DFT results

Within LDA, the (100) surface of ZrLi (P4/nmm) (9.0 Å film) is found to have a density of states within about 0.2 eV of the Fermi energy of 0.888 states/eV per atom.
Within LDA, a (11-20)-oriented AuPdSn2 surface (P-3m1, No. 164) (8.4 Å film) is found to have a density of states within about 0.2 eV of the Fermi energy of 0.534 states/eV per atom.
The (110) surface of Nb (Im-3m) (7.0 Å film) was studied in PBE, where its density of states within about 0.2 eV of the Fermi energy equals 1.393 states/eV per atom.
Within PBEsol, the (0001) surface of TaGe2 (P6222) (13.5 Å film) is found to have a density of states within about 0.2 eV of the Fermi energy of 0.630 states/eV per atom.
The (100) surface of V2Al5 (P4/mbm) (13.4 Å film) was studied in PBEsol, where its density of states within about 0.2 eV of the Fermi energy equals 0.877 states/eV per atom.
The (11-20) surface of SrLaGe4 (P6/mmm) (6.6 Å film) was studied in LDA, where its density of states within about 0.2 eV of the Fermi energy equals 0.495 states/eV per atom.
a (001)-oriented C54-titanium disilicide surface (8.5 Å film) was studied in PBEsol, where its density of states within about 0.2 eV of the Fermi energy equals 0.735 states/eV per atom.
Within PBE, a (11-20)-oriented LaGa2 surface (P6/mmm, No. 191) (10.7 Å film) is found to have a density of states within about 0.2 eV of the Fermi energy of 0.877 states/eV per atom.